{"formula": "K6SrO4", "sg": "No. 186", "xc": "r2SCAN with spin–orbit coupling", "valence-band spin splitting [meV]": 0.00, "conduction-band spin splitting [meV]": 0.00}
{"formula": "LaAgO3", "sg": "No. 57", "xc": "r2SCAN with spin–orbit coupling", "valence-band spin splitting [meV]": 0.00, "valence-band spin-splitting coefficient α [eV Å]": 0.00, "conduction-band spin splitting [meV]": 0.00, "conduction-band spin-splitting coefficient α [eV Å]": 0.00}
{"formula": "KNaAgCl3", "sg": "P21/m", "xc": "r2SCAN with spin–orbit coupling", "valence-band spin splitting [meV]": 0.00, "valence-band spin-splitting coefficient α [eV Å]": 0.00, "conduction-band spin splitting [meV]": 0.00, "conduction-band spin-splitting coefficient α [eV Å]": 0.00}
{"formula": "C8H13NO3", "sg": "No. 2", "xc": "r2SCAN with spin–orbit coupling", "valence-band spin splitting [meV]": 0.00, "valence-band spin-splitting coefficient α [eV Å]": 0.00, "conduction-band spin splitting [meV]": 0.00, "conduction-band spin-splitting coefficient α [eV Å]": 0.00}
{"formula": "KYNb6F18", "sg": "R3", "xc": "r2SCAN with spin–orbit coupling", "valence-band spin splitting [meV]": 0.00, "conduction-band spin splitting [meV]": 3}
{"formula": "La2BiF11", "sg": "No. 72", "xc": "r2SCAN with spin–orbit coupling", "valence-band spin splitting [meV]": 0.00, "valence-band spin-splitting coefficient α [eV Å]": 0.00, "conduction-band spin splitting [meV]": 0.00, "conduction-band spin-splitting coefficient α [eV Å]": 0.00}
{"formula": "Rb3Li3Sb2", "sg": "No. 166", "xc": "r2SCAN with spin–orbit coupling", "valence-band spin splitting [meV]": 0.00, "valence-band spin-splitting coefficient α [eV Å]": 0.00, "conduction-band spin splitting [meV]": 0.00, "conduction-band spin-splitting coefficient α [eV Å]": 0.00}
{"formula": "MgZnW2N4", "sg": "No. 164", "xc": "r2SCAN with spin–orbit coupling", "valence-band spin splitting [meV]": 0.00, "valence-band spin-splitting coefficient α [eV Å]": 0.00, "conduction-band spin splitting [meV]": 0.00, "conduction-band spin-splitting coefficient α [eV Å]": 0.00}